| compound | system | theory | remark | initial-state ΔBE(O 1s) vs. the O mean in the defect-free film [eV] | ΔE_B(O 1s, initial state) with respect to the same site in the defect-free cell [eV] |
|---|---|---|---|---|---|
| InGaZnO₄ (amorphous, low density, 4.75 g/cm³) | O atom (neighbours Ga at 1.79 Å (which has 4 O), Ga at 1.80 Å (3 O); 2.81 Å from the defect) at an O vacancy holding one H (charge -1; as H on metal; the missing O was bonded to 2 In, 1 Ga and 1 Zn; nearest metals Ga at 1.7 Å, Zn at 2.6 Å, In at 2.6 Å, In at 3.0 Å and Zn at 3.4 Å) | DFT-r2SCAN | not checked against measurements; a learned potential made the glass; it may ionize in a larger cell; metals trap two of the electrons, and in HSE06 such forms are almost never as stable as charge +1; includes a lasting rearrangement of the glass; without the cell's charged background, about 0.2 eV higher per unit of positive charge; with the core hole its sign may differ | -0.85 | -0.97 |